Simulation summary

Compound & Case & Functional & Remark & Result \\
\hline
thermal ALD of Mo2N on Mo/N-terminated β-Mo2N(001) from Mo(N(CH3)2)4, then H2, then NH3 & doses: 10 Pa for 2 s then 100 Pa for 10 s then 100 Pa for 10 s, with 5 s purges & a mean-field microkinetic model on RPBE//rev-vdW-DF2 (worse than guessing on published processes) & this model missed its lab check; the model lacks some of a nitride's states, so a lack of growth may be false; the model has no sink for the precursor's carbon, so any that stays limits growth; saturation is unsure, as dense layers rebuild the surface; no growth of Mo2N; that may be false, as this functional puts deposition too far uphill & net Mo growth per cycle (400 °C) 0.00 atoms/nm²; net N growth per cycle (400 °C) 0.00 atoms/nm² \\
thermal ALD of MoSi$_{2}$ on Si-terminated hexagonal MoSi$_{2}$(10$\bar{1}$1) by sequential exposure to MoI$_{4}$, SiH$_{4}$ and H$_{2}$ & doses: 10 Pa for 2 s then 100 Pa for 10 s then 100 Pa for 10 s, with 5 s purges & a mean-field microkinetic model on optB88-vdW//rev-vdW-DF2 (worse than guessing on published processes) & this model missed its lab check; growth from the precursor alone may be false; saturation is unsure, as dense layers rebuild the surface; self-limited growth, off the film's composition & net Mo growth per cycle (100 °C) 0.92 atoms/nm²; net Si growth per cycle (100 °C) 0.39 atoms/nm² \\
thermal ALD of Mo$_{5}$Si$_{3}$ on Si-terminated Mo$_{5}$Si$_{3}$(110) using MoCl$_{5}$ and then SiH$_{3}$N(CH$_{3}$)$_{2}$ & doses: 10 Pa for 2 s then 100 Pa for 10 s, with 5 s purges & a mean-field microkinetic model on optB88-vdW//rev-vdW-DF2 (worse than guessing on published processes) & this model missed its lab check; some by-products' volatility is assumed; saturation is unsure, as dense layers rebuild the surface; no growth of Mo5Si3; that may be false, as this functional puts deposition too far uphill & net Mo growth per cycle (100 °C) 0.00 atoms/nm²; net Si growth per cycle (100 °C) 0.00 atoms/nm² \\
thermal ALD of Mo on Mo(110) using MoI$_{4}$ and B$_{2}$H$_{6}$ & doses: 10 Pa for 2 s then 100 Pa for 10 s, with 5 s purges & a mean-field microkinetic model on RPBE//rev-vdW-DF2 (worse than guessing on published processes) & this model missed its lab check; no growth of Mo, with solid MoB2 favoured; that may be false, as this functional puts deposition too far uphill & net Mo growth per cycle (100 °C) 0.0080 atoms/nm² \\